Computed values

Pr-doped monoclinic Hf0.5Zr0.5O2 (P21/c) with Pr on 6.25% of cation sites and charge-compensating vacancies on 1.56% of O sites, zero pressure, one Hf15Zr15Pr2O63 SQS by HSE06 on r2SCAN+rVV10 geometries (remark: not checked against measurements; 4f levels left out) → calculated band gap (counting any defect levels) 5.16 eV
B-Y co-doped wurtzite AlN with 4.17% B and 4.17% Y on the cation sites, zero pressure, single Al44B2Y2N48 SQS realization, uniform (no nucleation or domain walls) switching through the layered hexagonal structure by HSE06 on r2SCAN+rVV10 geometries → calculated band gap (at the transition state) 4.04 eV
polar orthorhombic HfO2 (space group Pca2_1) with 3.12% of the cations replaced by La and 1.56% of the anions replaced by H, zero pressure, one Hf31LaO63H SQS by DFT (PBEsol) (remark: not checked against measurements) → calculated band gap (counting any defect levels) 4.17 eV
polar o-HfO2 with 18.8% of the cations replaced by Eu and 4.69% of the O sites left vacant as compensation, zero pressure, one Hf26Eu6O61 SQS by DFT (LDA) (remark: not checked against measurements; the polar phase is strongly distorted; a more distorted form of the stress-free polar phase is lower; 4f levels left out) → calculated band gap (counting any defect levels) 3.94 eV
(Li, Al) co-doped layered hexagonal ZnO with 25% Li and 25% Al on the cation sites, layers held flat, zero pressure, one Zn24Li12Al12O48 SQS by DFT (LDA) (remark: the same calculation in HSE06 missed its lab check) → calculated band gap (counting any defect levels) 1.02 eV
cation-codoped polar orthorhombic HfO2 containing Ca (6.25% of cation sites) and Nb (12.5% of cation sites), zero pressure, one Hf26Nb4Ca2O64 SQS by HSE06 on r2SCAN+rVV10 geometries (remark: not checked against measurements) → calculated band gap (counting any defect levels) 4.54 eV
Ruddlesden-Popper form of Ba4Ti3O10, (001) growth plane, -2% equibiaxial in-plane strain, Fmm2 by r2SCAN+rVV10 (remark: not checked against measurements) → calculated band gap 2.22 eV
(Zn, Hf) co-doped layered hexagonal AlN with 8.33% Zn and 8.33% Hf on the cation sites, layers held flat, in-plane lattice fixed to that of wurtzite (0001) at +3% biaxial strain, one Al40Zn4Hf4N48 special quasirandom structure by r2SCAN+rVV10 (remark: the same calculation in HSE06 missed its lab check) → calculated band gap (counting any defect levels) 2.63 eV